DFT results

a zincblende gallium nitride(110) slab (4.8 Å slab) was studied in DFT-LDA, where its E_vac − E_CBM equals 4.76 eV. Experimentally, GaN (wurtzite, P63mc) has an electron affinity of 4.1 eV (298 K).